First-principles data

Q: What does vdW-DF-cx give for bismuth(I) bromide (C2/m)?
A: The magnetic moment per atom is 0.0 μB/atom.

Q: What does r2SCAN meta-GGA give for CrKTe (P4/nmm)?
A: The magnetic moment per atom is 0.0 μB/atom.

Q: What does HSE06 hybrid DFT give for BaPoO3 (R3c)?
A: The magnetic moment per atom is 0.0 μB/atom.

Q: What does r2SCAN meta-GGA give for Al2NiLa (Cmcm)?
A: The magnetic moment per atom is 0.0 μB/atom.

Q: What does DFT (PBE) give for magnesium molybdate (P6_422)?
A: The magnetic moment per atom is 0.0 μB/atom.

Q: What does r2SCANh give for Na2MnIn (F-43m)?
A: The magnetic moment per atom is 0.0 μB/atom.

Task: estimate the DFT (PBE) result for SmNaTe2 (Fd-3m) (remark: 4f moments left out).
Answer: magnetic moment per atom 0.0 μB/atom

Q: What does r2SCAN+U give for tetravanadium heptoxide (P2_1/c) (remark: the magnetic order is undecided)?
A: The magnetic moment per atom is 0.0 μB/atom.

Task: estimate the r2SCAN meta-GGA result for filled skutterudite Rh4LaP12.
Answer: magnetic moment per atom 0.0 μB/atom

Q: What does r2SCAN+D3 give for IrTeI (P2_1/m)?
A: The magnetic moment per atom is 0.0 μB/atom.

Task: estimate the r2SCAN+D4 result for β-bismuth(I) iodide.
Answer: magnetic moment per atom 0.0 μB/atom

Q: What does DFT (PBE) give for urea (carbamide)?
A: The magnetic moment per atom is 0.0 μB/atom.

Task: estimate the r2SCAN meta-GGA result for Co2MnNb (Fm-3m).
Answer: magnetic moment per atom 1.5 μB/atom

Q: What does HSE06 hybrid DFT give for NaCu3S2 (C2/m)?
A: The magnetic moment per atom is 0.0 μB/atom.

Task: estimate the DFT (PBE) result for Ir3Sc (P6_3/mmc).
Answer: magnetic moment per atom 0.0 μB/atom

Task: estimate the r2SCAN+rVV10 result for Ba3Cd2O3S2 (R3m).
Answer: magnetic moment per atom 0.0 μB/atom

Task: estimate the r2SCAN meta-GGA result for AlLu (Pm-3m).
Answer: magnetic moment per atom 0.0 μB/atom

Task: estimate the HSE06 hybrid DFT result for ZnBa2F6 (Fm-3m).
Answer: magnetic moment per atom 0.0 μB/atom

Task: estimate the r2SCAN+rVV10 result for TiMn2Pd3Sb3 (Imm2).
Answer: magnetic moment per atom 1.0 μB/atom

Q: What does r2SCAN meta-GGA give for NaAgO (Cmme)?
A: The magnetic moment per atom is 0.0 μB/atom.

Q: What does DFT (PBE) give for Hf4Ta2O13 (P-1)?
A: The magnetic moment per atom is 0.0 μB/atom.

Task: estimate the r2SCAN+U+rVV10 result for FeIrCl6 (P-31c).
Answer: magnetic moment per atom 0.0 μB/atom

Q: What does r2SCAN meta-GGA give for Ni6Mo2Ta11 (Cmmm)?
A: The magnetic moment per atom is 0.0 μB/atom.

Q: What does r2SCAN meta-GGA give for BeNi3Si4 (R3m)?
A: The magnetic moment per atom is 0.0 μB/atom.